DFT results

Crystal & Space group & Method & Volume at 300 K with vibrations by a learned potential [Å³ per atom] \\
\hline
NiGa5 & I4/mcm & a learned potential, at 300 K with vibrations, on a structure that the potential relaxed and DFT didn't & 16.15 \\
KTbTl4Pb2 & I4/mmm & a learned potential, at 300 K with vibrations, on a structure that the potential relaxed and DFT didn't & 28.13 \\
cubic KMgBS₃ & No. 198 & a learned potential, at 300 K with vibrations, on a structure that the potential relaxed and DFT didn't & 23.93 \\
orthorhombic BeB₂C₂ & No. 19 & a learned potential, at 300 K with vibrations, on a structure that the potential relaxed and DFT didn't & 7.76 \\
tetragonal LuPdBC & No. 129 & a learned potential, at 300 K with vibrations, on a structure that the potential relaxed and DFT didn't & 13.00 \\
cubic Ni₃Ga₃Si₄ & No. 229 & a learned potential, at 300 K with vibrations, on a structure that the potential relaxed and DFT didn't & 13.68 \\
cubic Ca₄Rh₇P₆ & No. 229 & a learned potential, at 300 K with vibrations, on a structure that the potential relaxed and DFT didn't & 15.81 \\
ScNb4GaSi3 & P-1 & a learned potential, at 300 K with vibrations, on a structure that the potential relaxed and DFT didn't & 16.44 \\
orthorhombic HfWAl & No. 74 & a learned potential, at 300 K with vibrations, on a structure that the potential relaxed and DFT didn't & 17.70 \\
cubic YZr₃P₄ & No. 221 & a learned potential, at 300 K with vibrations, on a structure that the potential relaxed and DFT didn't & 19.13 \\
orthorhombic ScCoB₄ & No. 55 & a learned potential, at 300 K with vibrations, on a structure that the potential relaxed and DFT didn't & 8.66 \\
Na4Mg4Bi3Sb & Pmc21 & a learned potential, at 300 K with vibrations, on a structure that the potential relaxed and DFT didn't & 27.38 \\
cubic La₄Sn₃ & No. 220 & a learned potential, at 300 K with vibrations, on a structure that the potential relaxed and DFT didn't & 33.08 \\
cubic Ca₃Mg₄Ir₃ & No. 229 & a learned potential, at 300 K with vibrations, on a structure that the potential relaxed and DFT didn't & 22.58 \\
orthorhombic AlRhTa₂O₈ & No. 44 & a learned potential, at 300 K with vibrations, on a structure that the potential relaxed and DFT didn't & 10.71 \\
orthorhombic DyPtGa & No. 62 & a learned potential, at 300 K with vibrations, on a structure that the potential relaxed and DFT didn't & 19.25 \\
orthorhombic La₂Rh₃Ge₄ & No. 63 & a learned potential, at 300 K with vibrations, on a structure that the potential relaxed and DFT didn't & 19.29 \\
La3NbSb5 & P63/mcm & a learned potential, at 300 K with vibrations, on a structure that the potential relaxed and DFT didn't & 27.47 \\
hexagonal Zr₅Sb₃P & No. 193 & a learned potential, at 300 K with vibrations, on a structure that the potential relaxed and DFT didn't & 20.66 \\
monoclinic Nd₃Y(BO₃)₄ & No. 6 & a learned potential, at 300 K with vibrations, on a structure that the potential relaxed and DFT didn't & 11.40 \\
orthorhombic MgIrGe & No. 62 & a learned potential, at 300 K with vibrations, on a structure that the potential relaxed and DFT didn't & 16.34 \\
hexagonal PrMgAu₂ & No. 194 & a learned potential, at 300 K with vibrations, on a structure that the potential relaxed and DFT didn't & 22.01 \\
Zr4NbZn3 & Im-3m & a learned potential, at 300 K with vibrations, on a structure that the potential relaxed and DFT didn't & 18.97 \\
orthorhombic Y₂Ni₂Sn & No. 71 & a learned potential, at 300 K with vibrations, on a structure that the potential relaxed and DFT didn't & 19.83 \\